{"compound": "orthorhombic CaPbO3", "space_group": "Pnma", "system": "(1 0 0)-oriented surface, 5.9 Å film", "method": "r2SCAN+rVV10", "E_vac − E_CBM [eV]": 4.65}
{"compound": "cubic BaPtGa", "space_group": "P213", "system": "Ba_i⁰, 24-atom cell", "method": "HSE06", "electronic density of states near the Fermi level (within about 0.4 eV) [states/eV per atom]": 0.401}
{"compound": "tetragonal Sr2SnO4", "space_group": "P42/ncm", "method": "HSE06", "a-axis length [Å]": 5.779, "unit-cell parameter c [Å]": 12.43}
{"compound": "orthorhombic Ni3CuAl4", "space_group": "Pmmm", "system": "Au_Cu, 1 in 4", "method": "optPBE-vdW", "electronic density of states near the Fermi level (within about 0.4 eV) [states/eV per atom]": 0.345}
{"compound": "Hf3TiSe8", "space_group": "R-3m", "method": "PET-OMat-S (machine-learned potential)", "remark": "doubtful: it includes the strain energy of another functional's geometry", "E_f [eV/atom]": -1.27}
{"compound": "hexagonal Pt2Si", "system": "Ni_Pt (11-fold site), 16.7% Ni", "method": "HSE06", "electronic density of states near the Fermi level (within about 0.4 eV) [states/eV per atom]": 0.161}
{"compound": "Nb2MoAl3N6", "space_group": "P3m1", "system": "neutral H interstitial, 48-atom cell, from the pure elements", "method": "HSE06", "remark": "doubtful: it includes the strain energy of another functional's geometry", "formation energy E_f [eV]": -1.02}
{"compound": "monoclinic Mg3Cd3S5Te", "space_group": "Cm", "system": "Va_S⁰ (site 5 of 5), 36-atom cell, from the pure elements", "method": "PET-OMat-S (machine-learned potential)", "formation energy E_f [eV]": 3.25}
{"compound": "BN", "space_group": "F-43m", "system": "neutral F interstitial, 54-atom cell, B-rich", "method": "LDA", "remark": "doubtful: it includes the strain energy of another functional's geometry", "formation energy E_f [eV]": 8.89}
{"compound": "CsAgCdTe2", "space_group": "I-4m2", "system": "Bi substituting for Te, 25% Bi", "method": "r²SCAN", "unit-cell parameter c [Å]": 16.43, "average distance from the dopant site to its 4 nearest neighbors [Å]": 2.921, "change in average atomic volume [%]": 0.568}
{"compound": "monoclinic Ca2Pt2GaSn3", "space_group": "Cm", "system": "Ga_Pt⁰ (next to 3 Ca, 2 Ga and 4 Sn), 32-atom cell", "method": "HSE06", "electronic density of states near the Fermi level (within about 0.4 eV) [states/eV per atom]": 0.258}
{"compound": "monoclinic MgCd5S2Te4", "space_group": "Cm", "system": "Va_Te⁰ (site 3 of 4), 24-atom cell", "method": "PBEsol", "theoretical maximum bandgap in the neighbourhood of the Fermi energy [eV]": 0.761, "theoretical occupied-unoccupied gap [eV]": 0.761}